DFT results

Q: What does r²SCAN give for UFe2Si2 (No. 139)?
A: The rigidity modulus is 36.7 GPa and the E is 100 GPa.

Task: estimate the r2SCAN+rVV10 result for beta-Ag2Te (P21/c).
Answer: rigidity modulus 15.7 GPa and E 41.3 GPa

Task: estimate the r²SCAN result for NiAs-type PtSn (P63/mmc).
Answer: rigidity modulus 48 GPa and E 130 GPa

Q: What does GGA-PBE give for TmAu3In2 (No. 164)?
A: The rigidity modulus is 19.8 GPa and the E is 55 GPa.